Calculated properties

At the r²SCAN level, an O atom (neighbours Zn at 1.90 Å (which has 4 O), Zn at 1.94 Å (4 O), Zn at 1.99 Å (4 O), Zn at 2.27 Å (4 O); 2.21 Å from the defect) at an O vacancy (charge +1; the missing O was bonded to 1 Ga and 3 Zn; nearest metals Zn at 1.7 Å, Zn at 2.0 Å, Zn at 2.6 Å, Ga at 2.7 Å and Ga at 3.4 Å) in amorphous In-Ga-Zn-O (In:Ga:Zn = 1:3:6) (remark: not checked against measurements; a learned potential made the glass; this form is never the stable one in HSE06) shows a ¹⁷O isotropic hfcc of -68.2 MHz, a ¹⁷O hyperfine principal value (smallest in magnitude) of -60.3 MHz, a principal ¹⁷O hyperfine coupling constant of intermediate magnitude of -60.6 MHz and a principal ¹⁷O hyperfine coupling constant of largest magnitude of -83.8 MHz.

According to r²SCAN, an O atom (neighbours Ga at 1.78 Å (which has 3 O), Zn at 2.08 Å (4 O), In at 2.15 Å (5 O); 3.0 Å from the defect) at an O vacancy (charge +1; the missing O was bonded to 2 In, 1 Ga and 1 Zn; nearest metals In at 2.4 Å, In at 2.4 Å, Zn at 2.5 Å, Ga at 2.7 Å and Ga at 3.2 Å) in amorphous In-Ga-Zn-O (In:Ga:Zn = 2:1:3) (remark: not checked against measurements; a learned potential made the glass; it may ionize in a larger cell; this form is never the stable one in HSE06) has a ¹⁷O isotropic hfcc of -40.8 MHz, a ¹⁷O hyperfine principal value (smallest in magnitude) of -28.2 MHz, a principal ¹⁷O hyperfine coupling constant of intermediate magnitude of -28.9 MHz and a principal ¹⁷O hyperfine coupling constant of largest magnitude of -65.3 MHz.